Formula & Space group & Case & Theory & m$_e$* [m_e] \\
\hline
GeSi7C8 & P3m1 & - & DFT (LDA) & 0.41 \\
Cd7ZnS8 & P3m1 & -0.8% biaxial strain in the (11-20) plane & DFT (PBEsol) & 0.13 \\